{"compound": "Rb₂TeAt₆(101) surface", "space_group": "I4/m", "system": "13.5 Å film", "method": "DFT-PBEsol", "CBM depth below vacuum [eV]": 4.26}
{"compound": "MnSnF6", "space_group": "P-1", "system": "Fe substituting for Mn, 1 in 4", "method": "DD-RSH-CAM", "calculated widest DOS gap near the Fermi level EF [eV]": 6.393, "calculated E_gap (HOMO-LUMO) [eV]": 6.393, "total spin magnetic moment of the cell [μ_B]": 1, "maximum spin magnetic moment on a single atom [μ_B]": 4.569}
{"compound": "V₃CrAl₅", "space_group": "Imm2", "method": "DFT-PBEsol", "DOS within ~0.4 eV of EF [states/eV per atom]": 0.830, "spin polarization near the Fermi level [%]": 8.28, "modulus of rigidity (Hill average) [GPa]": 38.97, "Young's modulus (Voigt–Reuss–Hill average) [GPa]": 106.4, "highest Γ-point phonon frequency of the simulation cell [1/cm]": 373.3, "maximum spin magnetic moment on a single atom [μ_B]": 1.056}
{"compound": "monoclinic InVO₄", "space_group": "C2/m", "system": "C at the O position (C_O) (site 4 of 5), 1 in 16", "method": "HISS", "calculated widest DOS gap near the Fermi level EF [eV]": 3.490, "calculated E_gap (HOMO-LUMO) [eV]": 3.490, "total spin magnetic moment of the cell [μ_B]": 2}
{"compound": "CoAl7", "space_group": "P2/m", "system": "Ga substituting for Al (site 2 of 5), 1 in 28", "method": "revTPSS", "DOS within ~0.4 eV of EF [states/eV per atom]": 0.454}
{"compound": "Ti₃Co₂RuSi₃", "space_group": "Amm2", "method": "SevenNet-0 (machine-learned potential)", "atomic volume [Å³ per atom]": 13.5}
{"compound": "Mg₃ScPt₁₂", "space_group": "P4/mmm", "system": "neutral vacant Pt site (VPt) (site 2 of 5), 32-atom cell, from the pure elements", "method": "DFT (r2SCAN)", "formation energy E_f [eV]": 1.86}
{"compound": "Ga₇P₆Sb", "space_group": "R3m", "system": "neutral vacant P site (VP) (site 4 of 6), 42-atom cell, from the pure elements", "method": "DFT (r2SCAN)", "formation energy E_f [eV]": 3.87}